Computed values

Formula  Space group  Case  Theory  Change in volume [%]
Li2GeMoO6  R-3  at 8 GPa  r²SCAN  -4.331
LaSbSc₂O₆  R32, no. 155  under 4 GPa  r²SCAN  -2.419
CaSn₂ZnSe₄  P4mm, no. 99  under 4 GPa  rev-vdW-DF2  -9.194
LaTaTe  P4/nmm, no. 129  under 4 GPa  PBE  -6.720
Mn2AsBr  P3m1  at 3 GPa  rVV10  -10.53
MoReS₄  P-6m2, no. 187  under 2 GPa  PBE+D3(BJ)  -3.346
ordered Ge₀.₅Si₂.₅N₄  I-4, no. 82  under 12 GPa  PBEsol  -4.346
Na₃V₆N₁₁  P4bm, no. 100  under 2.5 GPa  PBEsol  -4.479